Computed values

| Crystal | Space group | Case | Theory | Calculated energy gap [eV] |
|---|---|---|---|---|
| BaCuCrTeS2 | #11 | - | hybrid DFT (HSE06) | 1.1 |
| LaYPS(11-20) | #160 | 8.1 Å film | HSEsol+SOC | 0.0 |
| Ca3PdAl3Ge2 | #189 | - | hybrid DFT (HSE06) | 0.0 |
| Sr2Au3Ga6(10-10) | #189 | 13.6 Å film | HISS | 0.0 |
| RhPdBi4(101) | #123 | 11.6 Å film | HSE12s | 0.0 |
| Sc3Pd2(100) | #127 | 7.3 Å film | DFT (LDA) | 0.0 |
| CrAlSe3 | #36 | - | hybrid DFT (HSE06) | 1.2 |
| ScHf4Rh5 | P4/mmm | (110) surface, 4.6 Å film | DFT (LDA) | 0.0 |